Computed values

| crystal | symmetry | case | theory | remark | result |
|---|---|---|---|---|---|
| V₂Ni₇ | C2/m, no. 12 | - | DFT (r2SCAN) | - | D(E) averaged from about 0.2 eV below to about 0.2 eV above EF 0.911 states/eV per atom |
| ZnPd₂Ag | Fm3̄m, no. 225 | - | DFT (LDA) | - | D(E) averaged from about 0.2 eV below to about 0.2 eV above EF 0.186 states/eV per atom; mean Fermi speed 9.577 10⁵ m/s |
| Fe3Co2Pd | P-3m1 | - | revTPSS | - | D(E) averaged from about 0.2 eV below to about 0.2 eV above EF 1.075 states/eV per atom; spin polarisation near the Fermi level -72.77 %; max. atomic spin moment ms 2.895 μB |
| Ta₂RuPt | Cmmm, no. 65 | -0.8% [001] uniaxial strain | DFT-PBEsol | - | D(E) averaged from about 0.2 eV below to about 0.2 eV above EF 0.594 states/eV per atom; strain-induced change in total energy 0.732 meV per atom; σ_uniaxial (tensile > 0) -1.091 GPa |
| TiCoAgAl | I4̄m2, no. 119 | - | r2SCAN-L | - | D(E) averaged from about 0.2 eV below to about 0.2 eV above EF 0.938 states/eV per atom; mean Fermi speed 2.238 10⁵ m/s |
| FeMnPt₄Ni₄ | P4mm, no. 99 | - | WC | not the ground state | D(E) averaged from about 0.2 eV below to about 0.2 eV above EF 1.215 states/eV per atom; spin polarisation near the Fermi level -41.95 %; max. atomic spin moment ms 3.692 μB |
| Co₂Cu₃In₅ | P3m1, no. 156 | at a pressure of 4 GPa | DFT (r2SCAN) | - | D(E) averaged from about 0.2 eV below to about 0.2 eV above EF 0.489 states/eV per atom; spin polarisation near the Fermi level -29.86 %; max. atomic spin moment ms 1.511 μB |
| HfPt2Ni | I4/mmm | - | DFT-PBEsol | - | D(E) averaged from about 0.2 eV below to about 0.2 eV above EF 0.542 states/eV per atom; mean Fermi speed 3.575 10⁵ m/s; Hill shear modulus 98.80 GPa; E_VRH 260.1 GPa; single-crystal elastic constant C11 313.0 GPa; single-crystal elastic constant C12 198.4 GPa |
| InAlNSb | P3m1, no. 156 | - | DFT-PBEsol | - | D(E) averaged from about 0.2 eV below to about 0.2 eV above EF 0.298 states/eV per atom |
| Zr2TaMn3 | P4/mmm | - | DFT (r2SCAN) | doubtful: the cells may be in different spin or electronic states, so their differences needn't come from the stated change | D(E) averaged from about 0.2 eV below to about 0.2 eV above EF 1.158 states/eV per atom |
| orthorhombic NiGe | Pnma, no. 62 | biaxially strained by -1% in the (001) plane | DFT (r2SCAN) | - | D(E) averaged from about 0.2 eV below to about 0.2 eV above EF 0.286 states/eV per atom; avg. in-plane stress (+ = tension) -2.748 GPa |
| Ba2Pt3CuSn4 | P-4m2 | +1.5% uniaxial strain along [001] | DFT (r2SCAN) | - | D(E) averaged from about 0.2 eV below to about 0.2 eV above EF 0.483 states/eV per atom; strain-induced change in total energy 1.289 meV per atom; σ_uniaxial (tensile > 0) 1.173 GPa |